Computed values

amorphous ZrO2 layer between (001)-oriented TiN electrodes with an additional 5.2 oxygen atoms per square nanometre, Zr atom (bonded to 7 O at 2.05 to 2.29 Å; 3.6 Å into the amorphous ZrO2 from the electrode's outer plane) in a stack by r2SCAN ΔSCF (remark: atoms' shifts narrowly missed their lab check; one small model of the interface; the oxide's binding energies are probably too high) → Zr 3d BE shift vs. ZrF4(g) (solid from EF, gas from E_vac) -9.35 eV
amorphous In-Ga-Zn oxide (In:Ga:Zn = 2:1:1), In atom (bonded to 5 O at 2.07 to 2.25 Å), defect-free, quenched sample 4 by HSE06 on r2SCAN geometries (remark: such values missed their lab check, which had only other elements; a learned potential made the glass) → nuclear quadrupole interaction constant C_Q(¹¹⁵In) -136 MHz
low-density non-crystalline InGaZnO4 (mass density 5.53 g/cm³), In atom (with a share of the trapped electrons; neighbours O at 2.08, 2.12, 2.29 and 2.45 Å; nearest metal In at 2.75 Å; 1.55 Å from the defect) at an O vacancy (charge 0; the missing O was bonded to 2 In and 1 Ga; nearest metals In at 1.5 Å, In at 2.0 Å, Ga at 2.9 Å, Ga at 3.2 Å and In at 3.2 Å) by r²SCAN (remark: such values missed their lab check, which had only other elements; a learned potential made the glass; the sign means little, as η is near 1) → nuclear quadrupole interaction constant C_Q(¹¹⁵In) 299 MHz, electric-field-gradient (EFG) asymmetry η 1
β-Si3N4(0001) with NH2 and NH coverages of 6.0 and 6.0 nm⁻², etch step (*N)SiF3 + MeOH(g) → *NH + SiF3(OCH3)(g) (MeOH breaking the last Si-N back bond; once the site has reacted with 2 HF; the site also has a dative bond), periodic slab with a lateral area of 1.50 nm² by transition-state theory on HSE06-D3(BJ)//r2SCAN+rVV10 with a ωB97M-V cluster correction (remark: r2SCAN+rVV10 missed its lab check on barriers; the reference surface relaxed to a lower form) → log10 of the reaction rate per free site in s⁻¹ from the gas phase at 1 Torr and 25 °C -7.8, log10 of the reaction rate per free site in s⁻¹ from the gas phase at 1 Torr and 250 °C -4.2, log10 of the reaction rate per free site in s⁻¹ from the gas phase at 1 Torr and 600 °C -2.0, log₁₀ of the surface reaction rate constant k (s⁻¹) from the adsorbed state at 25 °C -5.8, log₁₀ of the surface reaction rate constant k (s⁻¹) from the adsorbed state at 250 °C 1.3, log₁₀ of the surface reaction rate constant k (s⁻¹) from the adsorbed state at 600 °C 5.1
BF3 on clean TiN(100), not dissociated, surface concentration 0.86E14 cm-2 by r2SCAN+rVV10 → energy cost of deforming the surface to its adsorbed geometry 0.37 eV, deformation energy of the adsorbate 2.47 eV, interaction energy (E_int) of the distorted fragments, adsorbate and surface -4.81 eV, nonlocal dispersion component of E_ads -0.26 eV, change in vibrational zero-point energy (ZPE) due to adsorption 0.02 eV, top harmonic vibrational wavenumber of the adsorbate 1111 cm⁻¹
vacuum-separated ZrO2 (112) slab containing 3 cation planes and constructed from the tetragonal structure (space group P42/nmc), indices based on a 3.6 × 3.6 × 5.2 Å unit cell, bare surfaces, symmetry preserved by r2SCAN+rVV10 (remark: this method missed its lab check; keeps its phase only while its symmetry is held) → interlayer relaxation between cation layers 1 and 2 relative to the bulk (numbered from the surface, averaged over both faces) -6.3 %
paratellurite (TeO2), Cr_Te by r2SCAN with HSE06 band edges (remark: less sure for a partly filled d or f shell; the host's gap may be too narrow; this method missed its lab check) → trap level Et − Ev (2+/1+) 1.12 eV, trap depth Ec − Et (2+/1+) 3.05 eV, trap level Et − Ev (1+/0) 1.44 eV, trap depth Ec − Et (1+/0) 2.73 eV, trap level Et − Ev (0/1-) 1.75 eV, trap depth Ec − Et (0/1-) 2.42 eV
missing O atom with 2 H atoms added, near the boundary of amorphous Al2O3 on amorphous In3GaZn2O8, at a depth of 5.2 Å in amorphous Al2O3 from interface 1 by r²SCAN (remark: one site in one model; a metastable level in HSE06; the same calculation in HSE06 missed its lab check) → Et − Ev (+1/0), a-In3GaZn2O8 0.67 eV
4H-SiC [P63mc], B on Si's site next to O on C's site, in its lowest form at each charge by HSE (remark: not checked against measurements) → formation energy change ΔE_form of the defect in charge state 0 for a -1.5% hydrostatic change in cell volume -126 meV, formation energy change ΔE_form of the defect in charge state 0 for a +1.5% hydrostatic change in cell volume 118 meV, formation enthalpy change of the defect in charge state 0 with -2% equibiaxial strain in the (001) plane -223 meV, formation enthalpy change of the defect in charge state 0 with +2% equibiaxial strain in the (001) plane 110 meV, E_form(ε = -1%) − E_form(ε = 0), uniaxial σ ∥ [100], q = 0, lowest-energy orientation -133 meV, E_form(ε = +1%) − E_form(ε = 0), uniaxial σ ∥ [100], q = 0, lowest-energy orientation -23 meV
PtSi growth on Si-terminated PtSi(011) (unit cell with b < a < c) by thermal ALD with Pt(PF3)4 dosed first and SiH2Cl2 second, doses: 10 Pa for 2 s then 100 Pa for 10 s, with 5 s purges by a mean-field microkinetic model on optB88-vdW//rev-vdW-DF2 (worse than guessing on published processes) (remark: this model missed its lab check; growth from the precursor alone may be false; saturation is unsure, as dense layers rebuild the surface; no growth of PtSi; that may be false, as this functional puts deposition too far uphill) → net Pt atom uptake per ALD cycle at 100 °C 0.00 atoms/nm², net Si atom uptake per ALD cycle at 100 °C 0.00 atoms/nm²
OH-terminated amorphous Al2O3 (7.2 groups/nm²) bearing Ru(dmbd)(CO)2* formed from Ru(dmbd)(CO)3 by CO elimination, H2 adsorbed, lateral cell area: 1.11 nm² by r2SCAN+rVV10 (remark: one patch of a glass that a learned potential made; the slab has a lower form) → minimum adsorbate–surface H–H distance 2.42 Å, net QTAIM (Bader) charge of the adsorbed species 0.00 e
Ta self-diffusion in bulk bcc Ta by RPBE (remark: the same calculation in r2SCAN missed its lab check) → sum of migration energy and any defect formation energy 3.58 eV
SiHBr2 adsorbate on Mo(111) by rev-vdW-DF2 (remark: this method missed its lab check; some starts fell apart, so it may be short-lived) → formation energy E_f with respect to gaseous HBr, SiH4 and H2 -4.12 eV
gas-phase silylation reaction SiH2Cl2 + Si2Cl6 → SiHCl2SiCl3 + SiHCl3 by ωB97M-V//ωB97X-D3(BJ) (remark: not checked against measurements) → activation enthalpy at 298 K relative to the separated reactants on the singlet surface 269.9 kJ/mol
AlN(0001), with NH2 on three in four of the top Al atoms and NH3 on the rest, surface N atom (bonded to 3 H and Al; donating 2 H bonds to N, donating an H bond to O; 0.1 Å below the adsorbate-free surface's top heavy atom) beside reacted hexafluoroacetylacetone (enol) (split into C5HF6O2 (with no bond to the surface) and H (on N)), coverage 1.00 per nm² by PBEsol ΔSCF on r2SCAN+rVV10 geometries (remark: its lab check passed, but had no case like this; the slab has an unscreened polarization field; the slab's own field lowers the top's lines by roughly 0.55 eV against the substrate's; other products may be lower) → N 1s binding energy (referenced to the vacuum level of the adsorbate-free surface, calibrated to one measured line) 402.95 eV, XPS chemical shift of N 1s from the substrate component 2.11 eV
the reaction NbF5* + Si* → NbF4* + SiF* on Si-terminated NbSi2(10-12) by rev-vdW-DF2 (remark: this method puts whole depositions too far uphill) → reaction energy with each species adsorbed separately -1.01 eV